Computed values

With rev-vdW-DF2, we obtain for the CH3C(C)CH2 + O → CH3C(C)CH + OH reaction with all species adsorbed on Ru(0001) (remark: not checked against measurements) a reaction energy (each species adsorbed separately) of 0.49 eV.

Calculations on the dissociation of adsorbed MoO2F into adsorbed MoOF and O on Mo(321) with RPBE//rev-vdW-DF2 (remark: this method puts whole depositions too far uphill) yield a reaction energy (each species adsorbed separately) of -0.35 eV.